DFT results

At the PBEsol ΔSCF on r2SCAN+rVV10 geometries level, a surface Ru atom (bonded to 9 Ru, and to C and Mo of the adsorbate; level with the adsorbate-free surface's top heavy atom) beside intact adsorbed Mo(C6H6)2 on pristine Ru(0001) (coverage 0.99 per nm²) (remark: its lab check passed, but had no case like this; partly dissociated, with a bond stretched by over 18%; at best metastable, as a reacted form is lower) shows a Ru 3d5/2 core-level binding energy (CLBE, Fermi-level reference, aligned to one measured peak) of 279.67 eV and a Ru 3d5/2 CLS relative to the substrate component of -0.33 eV.
At the LAK on r2SCAN geometries level, an O atom (bonded to 3 In and 1 Ga; 2.77 Å from the defect) at an O vacancy with one H 3.6 Å away (charge -1; as H on metal; the missing O was bonded to 2 In and 1 Ga; the metals nearest to the vacant site are Zn at 1.5 Å, In at 1.9 Å, Zn at 2.1 Å, Zn at 2.6 Å and Ga at 3.0 Å) in amorphous InGaZnO4 quenched at 270 K/ps (remark: such values missed their lab check; a learned potential made the glass; metals trap two of the electrons, and in HSE06 such forms are almost never as stable as charge +1; includes a lasting rearrangement of the glass) shows a NQCC C_Q for ¹⁷O of -1.60 MHz.
According to r2SCAN ΔSCF on r2SCAN+rVV10 geometries, a C atom (in C2H6ClSi; bonded to 3 H and Si; one of 2 alike) of reacted SiMe2Cl2 (split into C2H6ClSi (on Ir and O) and Cl (on Ir)) on Ir(111) with a quarter monolayer of O adsorbed at fcc hollows in a (2×2) pattern (coverage 0.98 per nm²) (remark: not checked against measurements; other products may be lower) has a core-level C 1s binding-energy shift (relative to C bonded to 3 H and Si in gaseous SiMe2Cl2, after adding the adsorbate-free surface's work function) of -1.23 eV, an initial-state part of the C 1s shift (relative to C bonded to 3 H and Si in gaseous SiMe2Cl2, after adding the adsorbate-free surface's work function) of 0.46 eV and a final-state (screening) part of the C 1s shift (relative to C bonded to 3 H and Si in gaseous SiMe2Cl2, after adding the adsorbate-free surface's work function) of -1.69 eV.
At the PBEsol ΔSCF on HSE06 geometries level, a Si atom (bonded to 2 O at 1.70 to 1.80 Å and 2 Si at 2.41 to 2.44 Å; 0.0 Å from the defect's centre; 0.1 Å into the Si from the interface) at a Si dangling bond (backed by two Si and one O) (charge +1; 0.1 Å into the Si from the interface) in a stack of Al2O3 layer on the (001) surface of silicon (remark: atoms' shifts narrowly missed their lab check; one small model of the interface; the frozen core made Si's shifts 12% too large in test molecules) shows a Si 2p core-level shift relative to the mean binding energy inside defect-free Si of 2.47 eV, a silicon 2p chemical shift excluding final-state screening, referred to the average photoemission line inside the Si without the defect of 2.21 eV and a final-state contribution to the Si 2p core-level shift relative to the mean line inside defect-free Si of 0.26 eV.
According to TASK on r2SCAN geometries, 3C-SiC (F-43m) with Se on 3.12% of the C sites (1.5×10²¹ cm⁻³) (periodic array of neutral dopants, at the undoped r2SCAN lattice, no spin-orbit coupling) (remark: not checked against measurements) has a number of free electrons donated by each dopant atom of 2.
According to HSE06, Sn at a substitutional site neighboring S at a substitutional site in diamond cubic elemental silicon (Fd-3m) (in its lowest form at each charge) has a change in defect formation energy at -1.5% volumetric strain under hydrostatic deformation, charge state 0 of 86 meV, a change in defect formation energy at +1.5% volumetric strain under hydrostatic deformation, charge state 0 of -88 meV, an E_f(ε) − E_f(0) for charge state q = 0, biaxial strain ε = -2% in the (001) plane, most favorable orientation of 65 meV, an E_f(ε) − E_f(0) for charge state q = 0, biaxial strain ε = +2% in the (001) plane, most favorable orientation of -227 meV, a strain-induced shift in formation energy for the lowest-energy defect orientation, uniaxial stress along [110], -1% strain, q = 0 of 11 meV and a strain-induced shift in formation energy for the lowest-energy defect orientation, uniaxial stress along [110], +1% strain, q = 0 of -70 meV.
At the LC-ωPBE-D3(BJ)/SMD//B3LYP-D4 level, aqueous-phase Si–F scission of Si(OH)3-F by the OH⁻ ion (2 further explicit waters, etchant at 1 mol/L, associative path) (remark: this method missed its lab check) shows an activation free energy at 25 °C (largest rise from the reactants or any earlier minimum) of 51.8 kJ/mol and a log10 of the Eyring rate constant per bond (s⁻¹) at 25 °C and 1 M etchant of 3.7.
According to RPBE on r2SCAN geometries, Sn diffusion via vacancies in rhodium aluminide (Pm-3m) (starting from Sn on Rh's site and a vacancy of Rh, whose lowest pair has Sn moved to Al's site) (remark: the same calculation in r2SCAN missed its lab check; may not be converged with the cell's size; an upper bound) has an Ea for diffusion at constant cv of 2.73 eV.
At the PBEsol on rescaled r2SCAN geometries level, an isolated 2.97 nm thick (110) slab of gold dialuminide (Fm-3m) (14 atomic layers, 300 K, current along [1-10]) (remark: not checked against measurements) shows a width-normalised ballistic conductance for a chemical potential shift of -0.2 eV of 25.1 G₀/nm, a width-normalised ballistic conductance for a chemical potential shift of -0.1 eV of 25.3 G₀/nm, a width-normalised ballistic conductance for a chemical potential shift of +0.1 eV of 24.2 G₀/nm and a width-normalised ballistic conductance for a chemical potential shift of +0.2 eV of 22.9 G₀/nm.
At the r2SCAN on HSE06 geometries level, Hg replacing Si in β-trisilicon tetranitride (P63/m) (charge -1, spin 1/2, about Cs symmetry, nucleus: Si with 4 N at 1.69 to 1.73 Å, 1.69 Å from the atom with the most spin) (remark: the isotropic part lacks core polarization) shows a ²⁹Si isotropic hyperfine coupling constant of 12.2 MHz and a ²⁹Si dipolar hyperfine coupling T (A∥ = a_iso + 2T) of -1.96 MHz.
According to PBEsol, the band of the bend of OH bonded to three La (the highest in wavenumber of 3 such; one mode per cell) at the reacting site after the step O-HfCl3* + H2O → O-HfCl2(OH)* + HCl (earlier: HfCl4 binds at O-H and loses Cl as HCl) on hydroxylated (0001) face of La2O3 in the hexagonal phase with an areal density of 10.0 OH per nm² (1.2 nm² cell) (remark: such values missed their lab check in r2SCAN+rVV10; one of several forms of this termination; the product may have lower forms) has a harmonic vibrational frequency of 744 cm⁻¹.
According to r2SCAN+rVV10, the band of the O-H stretch of OH bonded to two Hf (one mode per cell) at the reacting site before the step O-H* + (O)2HfCl2* → (O)3HfCl* + HCl (earlier: HfCl4 binds at O-H and loses Cl as HCl, then the grafted group loses Cl as HCl to another O-H; one surface proton had also moved) on hydroxylated monoclinic HfO2(001), with 7.6 bridging OH per nm² (1.1 nm² cell) has an avg. bond length (stretching bonds) of 0.961 Å and an axial component of the bond's Cartesian interatomic force constant of 49.5 eV/Å².
According to LC-ωPBE-D3(BJ)/SMD//B3LYP-D4, Si–O bond cleavage in SiF3-OSiH3 (a cluster model of SiO2) by HF2⁻ in aqueous solution (6 further explicit waters, etchant at 1 mol/L, an alternative to the lowest path found, associative path) (remark: this method missed its lab check; rough, as a constrained structure stands in for a saddle) has an activation free energy at 25 °C (largest rise from the reactants or any earlier minimum) of 30.6 kJ/mol.
According to r2SCAN+rVV10, interstitial N in 1T-HfS2 (P-3m1) has a r_min(N–S), charge state q = +1 of 1.64 Å, a r_min(N–S), charge state q = 0 of 1.67 Å and a r_min(N–S), charge state q = -1 of 1.69 Å.
According to LAK on r2SCAN geometries, GaAlAs2 (P-4m2) with Se on 6.25% of the As sites (1.4×10²¹ cm⁻³) (ordered alloy, periodic array of neutral dopants, at the undoped r2SCAN lattice, no spin-orbit coupling) (remark: the same calculation in HSE06 missed its lab check; the sampled k-points may miss some valleys) has an increase in the absorption threshold energy on adding the same number of electrons to the undoped host in jellium of 0.366 eV, a m*_opt (undoped host + jellium, same electron concentration) of 0.386 m₀ and an unscreened ωp of the jellium-compensated pristine host at equal electron concentration of 2.21 eV.
At the rev-vdW-DF2//r2SCAN+rVV10 level, the etch step (*Ge)GeH2Cl → *GeCl + GeH2(g) (GeH2 leaving) on slab of Ge(111) whose top-layer atoms are each capped with one H (1.25 nm² cell) (remark: r2SCAN+rVV10 missed its lab check on desorption) shows a reaction energy for infinitely separated products of 2.04 eV.